With ωB97X-D3(BJ), we obtain for the gas-phase reaction Mo(CO)5 + Si(OH)(OSiH3)3 → MoH(OSi(OSiH3)3)(CO)5 (second reactant: a molecular model of a lone silanol; surface modeled: silica) (remark: the product's new H bridges the metal and a ligand's carbon) a Hirshfeld charge on the Mo in the product of 0.35 e.
Calculations on the gas-phase reaction MoOF4 + Si(NH2)4 → Mo(NHSi(NH2)3)(OH)F4 (second reactant: a molecular model of an amino group; surface modeled: silicon nitride) with ωB97X-V (remark: a species has a lower, rearranged form) yield a Hirshfeld charge on the Mo in the product of 1.03 e.
Calculations on the gas-phase reaction MoO2Br2 + SiCl(OSiH3)3 → MoO(OSi(OSiH3)3)Br2Cl (second reactant: a molecular model of a chloride; surface modeled: silica) with ωB97X-D3(BJ) (remark: the new group bends back onto the metal, which a surface may not allow) yield a Hirshfeld charge on the Mo in the product of 0.84 e and a Hirshfeld charge on the Si at the reaction site in the product of 0.59 e.
Calculations on the gas-phase reaction MoOF4 + Si(CH3)(OSiH3)3 → Mo(OSi(OSiH3)3)(CH3)F4 (second reactant: a molecular model of a methyl; surface modeled: a low-k organosilicate) with ωB97X-D3(BJ) yield a Hirshfeld charge on the Mo in the product of 1.04 e and a Hirshfeld charge on the Si at the reaction site in the product of 0.61 e.
With ωB97X-D3(BJ), we obtain for MoO2Br2 + H2 → MoH(O)(OH)Br2 (addition, gas phase) a Hirshfeld charge on the Mo in the product of 0.77 e.